Simulation summary

- Si(110), with one H on each top Si atom, etch step (*Si)(*SiH)2Si(CH3) + HCl(g) → (*Si)(*SiH)SiCl(CH3) + *SiH2 (HCl breaking the Si-Si chain bond), 1.25 nm² cell: r2SCAN+rVV10 length of the new Si-Cl bond in the product 2.22 Å, length of the new Si-H bond in the product 1.55 Å